{"compound": "triclinic RuIn32As7P24", "space_group": "P1", "method": "HSEsol", "density [g/cm³]": 5.15, "energy above competing phases [meV/atom]": 76}
{"compound": "orthorhombic Pd2TlPb3", "space_group": "Fmm2", "method": "r2SCAN", "density [g/cm³]": 12.34, "energy above competing phases [meV/atom]": 7, "cohesive energy [eV/atom]": 3.32, "states at Fermi level [per eV per atom]": 0.41}
{"compound": "cubic Rh2TaGa", "space_group": "Fm-3m", "method": "r2SCAN", "density [g/cm³]": 12.73, "energy above competing phases [meV/atom]": 125, "cohesive energy [eV/atom]": 6.01, "states at Fermi level [per eV per atom]": 0.93}
{"compound": "AcTaO4", "space_group": "Cmc21", "method": "r2SCAN", "density [g/cm³]": 9.17, "energy above competing phases [meV/atom]": -85, "cohesive energy [eV/atom]": 7.31}
{"compound": "Hf3Zr5N8", "space_group": "R-3m", "method": "r2SCAN", "density [g/cm³]": 9.64, "energy above competing phases [meV/atom]": 41, "cohesive energy [eV/atom]": 7.31, "states at Fermi level [per eV per atom]": 0.30}
{"compound": "monoclinic Ta2MoS6", "space_group": "Cm", "method": "optB86b-vdW", "density [g/cm³]": 6.41, "energy above competing phases [meV/atom]": 11, "states at Fermi level [per eV per atom]": 0.58}
{"compound": "LiNi3O4", "space_group": "C2/m", "method": "r2SCAN+U", "density [g/cm³]": 5.81, "energy above competing phases [meV/atom]": 7}
{"compound": "tetragonal CeNiRh2B", "space_group": "P4mm", "method": "r2SCAN", "density [g/cm³]": 9.71, "energy above competing phases [meV/atom]": 34, "cohesive energy [eV/atom]": 5.80, "states at Fermi level [per eV per atom]": 0.62}
{"compound": "tetragonal Sc4In2C", "space_group": "I4/mmm", "method": "r2SCAN", "density [g/cm³]": 4.65, "cohesive energy [eV/atom]": 4.62, "states at Fermi level [per eV per atom]": 0.639}
{"compound": "monoclinic Cr3Ir7", "space_group": "C2/m", "method": "r2SCAN", "density [g/cm³]": 18.07, "energy above competing phases [meV/atom]": 9, "cohesive energy [eV/atom]": 6.27, "states at Fermi level [per eV per atom]": 0.64}
{"compound": "tetragonal Mg2FeIr5B2", "space_group": "P4/mbm", "method": "r2SCAN", "density [g/cm³]": 14.07, "energy above competing phases [meV/atom]": -52, "cohesive energy [eV/atom]": 6.10, "states at Fermi level [per eV per atom]": 0.27}
{"compound": "rhombohedral VMnFe4Si2", "space_group": "R-3m", "method": "r2SCAN", "density [g/cm³]": 7.40, "energy above competing phases [meV/atom]": 41, "cohesive energy [eV/atom]": 4.76, "states at Fermi level [per eV per atom]": 0.33}
{"compound": "orthorhombic HfNbC", "space_group": "Pmn21", "method": "PBEsol", "density [g/cm³]": 10.56, "energy above competing phases [meV/atom]": 87, "states at Fermi level [per eV per atom]": 0.42}
{"compound": "hexagonal Mg2CdSe3", "space_group": "P63mc", "method": "r2SCAN+rVV10", "density [g/cm³]": 4.10, "cohesive energy [eV/atom]": 3.39}
{"compound": "tetragonal NdRh2GeSi", "space_group": "P4/mmm", "method": "r2SCAN", "density [g/cm³]": 8.55, "energy above competing phases [meV/atom]": -2, "states at Fermi level [per eV per atom]": 0.45}
{"compound": "orthorhombic HfTi2Tc", "space_group": "Immm", "method": "r2SCAN", "density [g/cm³]": 8.88, "energy above competing phases [meV/atom]": -12, "cohesive energy [eV/atom]": 5.83, "states at Fermi level [per eV per atom]": 0.91}
{"compound": "orthorhombic LaNi2Ga5", "space_group": "Immm", "method": "r2SCAN", "density [g/cm³]": 7.47, "energy above competing phases [meV/atom]": 7, "cohesive energy [eV/atom]": 4.00, "states at Fermi level [per eV per atom]": 0.32}
{"compound": "orthorhombic Ca3H5Cl", "space_group": "Cmcm", "method": "r2SCAN", "density [g/cm³]": 2.16, "energy above competing phases [meV/atom]": 26, "cohesive energy [eV/atom]": 3.15}
{"compound": "ruarsite (RuAsS)", "space_group": "P21/c", "method": "r2SCAN+rVV10", "density [g/cm³]": 7.15, "energy above competing phases [meV/atom]": -17, "cohesive energy [eV/atom]": 4.90, "measured": "density = 7.08 g/cm³ (arsenopyrite type, 298 K, X-ray density)"}
{"compound": "monoclinic Sc4SiTe3", "space_group": "P2/c", "method": "r2SCAN", "density [g/cm³]": 5.02, "energy above competing phases [meV/atom]": 5, "cohesive energy [eV/atom]": 4.69, "states at Fermi level [per eV per atom]": 0.46}
{"compound": "monoclinic Bi24RuTe23Se24", "space_group": "Cm", "method": "r2SCAN+rVV10", "density [g/cm³]": 7.23, "energy above competing phases [meV/atom]": 103, "cohesive energy [eV/atom]": 2.88, "states at Fermi level [per eV per atom]": 0.16}
{"compound": "NaNb6Se8", "space_group": "P-3", "method": "r2SCAN+rVV10", "density [g/cm³]": 6.62, "energy above competing phases [meV/atom]": 8, "cohesive energy [eV/atom]": 5.28, "states at Fermi level [per eV per atom]": 0.16}
{"compound": "MgZnSn2As4", "space_group": "I-4", "method": "r2SCAN+rVV10", "density [g/cm³]": 4.98, "energy above competing phases [meV/atom]": 8, "cohesive energy [eV/atom]": 3.15}
{"compound": "cubic CuPd5Se8", "space_group": "F-43m", "method": "r2SCAN", "density [g/cm³]": 7.03, "energy above competing phases [meV/atom]": 19, "cohesive energy [eV/atom]": 3.50, "states at Fermi level [per eV per atom]": 0.50}